Calculated properties

[PBEsol ΔSCF on r²SCAN+rVV10 geometries] AlN(0001), with three F for every four top Al atoms, Cl atom (bonded to Zr, and to Al of the surface; one of 2 alike) of intact adsorbed ZrCl4, coverage 1.00 per nm² (remark: not checked against measurements; the slab has an unscreened polarization field; a bond of the surface opens): Cl 2p3/2 binding energy minus that of Cl bonded to Zr in gaseous ZrCl4 = -0.45 eV
[PBEsol ΔSCF on r²SCAN+rVV10 geometries] hydroxylated β-Ga2O3(010) surface with 5.8 terminal and 5.8 bridging OH groups per nm², Cl atom (in Cl3Ti; bonded to Ti; one of 2 alike) of the adsorbed product of the step O-H* + TiCl4 → O-TiCl3* + HCl, adsorption density 0.73 nm⁻² (remark: not checked against measurements; the product may have lower forms): Cl 2p3/2 binding energy minus that of Cl bonded to Ti in gaseous TiCl4 = -2.49 eV
[r²SCAN ΔSCF on r²SCAN+rVV10 geometries] clean (111) surface of aluminum, Cl atom (bonded to Al of the surface) of reacted Si2Cl6 (split into Cl5Si2 (on Al) and Cl (on Al)), adsorption density 0.91 nm⁻² (remark: not checked against measurements; other products may be lower): Cl 2p3/2 BE shift (after adding the work function of the surface without adsorbates, reference: Cl attached to Si in Si2Cl6 vapor) = -4.22 eV, Cl 2p3/2 BE shift, initial-state part (adsorbate-free surface WF added, reference: Cl bonded to Si in gas-phase Si2Cl6) = -1.72 eV, Cl 2p3/2 BE shift due to final-state effects, referenced to Cl bound to Si in Si2Cl6 vapor (WF of the adsorbate-free surface added to the BE) = -2.50 eV
[PBEsol ΔSCF on r²SCAN+rVV10 geometries] fully NH-covered TiN(111), with NH on the N sites that continue the bulk lattice, Cl atom (no bond to the surface; accepting 3 H bonds from N) of reacted HCl (split into Cl (with no bond to the surface) and H (on N)), adsorption density 1.08 nm⁻² (remark: not checked against measurements; an idealized termination; other products may be lower): Cl 2p3/2 BE shift (after adding the work function of the surface without adsorbates, reference: Cl attached to H in HCl vapor) = -7.74 eV
[PBEsol ΔSCF on r²SCAN+rVV10 geometries] α-quartz SiO2(0001) with Si–O–Si bridges closing the surface and no hydroxyls, Cl atom (bonded to Al; one of 3 alike) of intact adsorbed AlCl3, adsorption density 0.70 nm⁻² (remark: not checked against measurements): Cl 2p3/2 binding energy minus that of Cl bonded to Al in gaseous AlCl3 = -1.93 eV
[HSE06 ΔSCF on r²SCAN+rVV10 geometries] bare Si(111) reconstructed 2×2 with adatoms and rest atoms, Cl atom (bonded to Hf, and to Si of the surface) of intact adsorbed HfCl4, adsorption density 0.65 nm⁻² (remark: not checked against measurements; the real surface's full reconstruction is left out; partly dissociated, with a bond stretched by over 18%; at best metastable, as a reacted form is lower): Cl 2p3/2 binding energy minus that of Cl bonded to Hf in gaseous HfCl4 = -2.03 eV
[r²SCAN ΔSCF on r²SCAN+rVV10 geometries] MgO with a hydroxylated (111) face carrying bridging OH at an areal density of 13.1 nm⁻², Cl atom (bonded to Si; accepting 2 H bonds from O; Cl-Si 2.39 Å) of intact adsorbed SiH2Cl2, adsorption density 1.09 nm⁻² (remark: not checked against measurements; at best metastable, as a reacted form is lower; a bond of the surface opens): Cl 2p3/2 binding energy minus that of Cl bonded to Si in gaseous SiH2Cl2 = -5.42 eV, Cl 2p3/2 CLS in the initial-state approximation, relative to Cl bonded to Si in isolated SiH2Cl2 molecules = -4.09 eV, Cl 2p3/2 BE shift due to final-state effects, referenced to Cl bound to Si in SiH2Cl2 vapor = -1.33 eV
[r²SCAN ΔSCF on r²SCAN+rVV10 geometries] zinc-blende ZnS(110) surface with one H2S for every top-layer Zn, a third of them dissociated into SH and H, Cl atom (in Cl4Hf; bonded to Hf, and to Zn of the surface) of reacted HfCl4 (turned into Cl4H2HfS (with H2S from the slab, on S and Zn)), adsorption density 0.82 nm⁻² (remark: not checked against measurements; the surface is metastable, as it has a lower form; other products may be lower): Cl 2p3/2 binding energy minus that of Cl bonded to Hf in gaseous HfCl4 = -2.51 eV, Cl 2p3/2 CLS in the initial-state approximation, relative to Cl bonded to Hf in isolated HfCl4 molecules = -0.86 eV, Cl 2p3/2 BE shift due to final-state effects, referenced to Cl bound to Hf in HfCl4 vapor = -1.65 eV
[PBEsol ΔSCF on r²SCAN+rVV10 geometries] clean (111) surface of copper, Cl atom (in a molecule with no bond to the surface; bonded to Si; one of 3 alike) of intact adsorbed Si(nPr)Cl3, adsorption density 1.14 nm⁻² (remark: not checked against measurements; at best metastable, as a reacted form is lower): core-level Cl 2p3/2 binding-energy shift (relative to Cl bonded to Si in gaseous Si(nPr)Cl3, after adding the adsorbate-free surface's work function) = -1.11 eV
[PBEsol ΔSCF on r²SCAN+rVV10 geometries] OH-terminated amorphous HfO2 (6.7 OH nm⁻²), Cl atom (bonded to Hf of the surface) of reacted WCl6 (split into Cl5W (on Hf and O) and Cl (on Hf)), adsorption density 0.84 nm⁻² (remark: not checked against measurements; one small patch, and a learned potential made the glass; other products may be lower): Cl 2p3/2 binding energy minus that of Cl bonded to W in gaseous WCl6 = -3.06 eV
[r²SCAN ΔSCF on r²SCAN+rVV10 geometries] GaN(10-10), with one F on each top Ga and one H on each top N, Cl atom (bonded to Ga of the surface; accepting an H bond from N) of reacted SiMe3Cl (split into C3H9FSi (with F from the slab, with no bond to the surface) and Cl (on Ga)), adsorption density 1.01 nm⁻² (remark: not checked against measurements; other products may be lower): Cl 2p3/2 binding energy shift relative to Cl bonded to Si in gas-phase trimethylchlorosilane = -0.30 eV, initial-state part of the Cl 2p3/2 shift (relative to Cl bonded to Si in gaseous SiMe3Cl) = 1.30 eV, final-state (screening) part of the Cl 2p3/2 shift (relative to Cl bonded to Si in gaseous SiMe3Cl) = -1.60 eV
[RPBE ΔSCF on r²SCAN+rVV10 geometries] bare Rh(111), Cl atom (in Cl2OW; bonded to W, and to Rh of the surface) of reacted WOCl4 (split into Cl2OW (on Rh) and 2 × Cl (on Rh)), coverage 1.01 per nm² (remark: not checked against measurements; other products may be lower): Cl 2p3/2 BE shift (after adding the work function of the surface without adsorbates, reference: Cl attached to W in WOCl4 vapor) = -2.08 eV
[r²SCAN ΔSCF on r²SCAN+rVV10 geometries] clean (111) surface of nickel, Cl atom (bonded to 3 Ni of the surface) of the adsorbed product of the step MoO2Cl2 → MoO2Cl* + Cl*, adsorption density 1.20 nm⁻² (remark: not checked against measurements; the product may have lower forms): Cl 2p3/2 BE shift (after adding the work function of the surface without adsorbates, reference: Cl attached to Mo in MoO2Cl2 vapor) = -3.01 eV, Cl 2p3/2 BE shift, initial-state part (adsorbate-free surface WF added, reference: Cl bonded to Mo in gas-phase MoO2Cl2) = -0.09 eV, Cl 2p3/2 BE shift due to final-state effects, referenced to Cl bound to Mo in MoO2Cl2 vapor (WF of the adsorbate-free surface added to the BE) = -2.92 eV
[r²SCAN ΔSCF on r²SCAN+rVV10 geometries] clean (-111) face of ZrO2 in the monoclinic phase, Cl atom (in ClOS; bonded to S, and to Zr of the surface) of reacted SOCl2 (split into ClOS (on O and Zr) and Cl (on Zr)), adsorption density 0.75 nm⁻² (remark: not checked against measurements; other products may be lower): Cl 2p3/2 binding energy minus that of Cl bonded to S in gaseous SOCl2 = -2.50 eV, Cl 2p3/2 CLS in the initial-state approximation, relative to Cl bonded to S in isolated SOCl2 molecules = -0.81 eV, Cl 2p3/2 BE shift due to final-state effects, referenced to Cl bound to S in SOCl2 vapor = -1.69 eV
[r²SCAN ΔSCF on r²SCAN+rVV10 geometries] bare Ge(100) in the p(2×2) buckled-dimer reconstruction, Cl atom (bonded to Ge of the surface) of the adsorbed product of the step AlCl3 → AlCl2* + Cl*, adsorption density 0.78 nm⁻² (remark: not checked against measurements; the product may have lower forms): Cl 2p3/2 binding energy minus that of Cl bonded to Al in gaseous AlCl3 = -3.39 eV, Cl 2p3/2 CLS in the initial-state approximation, relative to Cl bonded to Al in isolated AlCl3 molecules = -0.89 eV, Cl 2p3/2 BE shift due to final-state effects, referenced to Cl bound to Al in AlCl3 vapor = -2.50 eV
[PBEsol ΔSCF on r²SCAN+rVV10 geometries] clean (110) surface of tantalum, Cl atom (in Cl4Ta; bonded to Ta, and to Ta of the surface; one of 2 alike) of the adsorbed product of the step TaCl5 → TaCl4* + Cl*, adsorption density 0.81 nm⁻² (remark: not checked against measurements; the product may have lower forms): ΔEB(Cl 2p3/2) + Φ(adsorbate-free surface), relative to the average over 5 Cl bonded to Ta in gaseous TaCl5 = -1.85 eV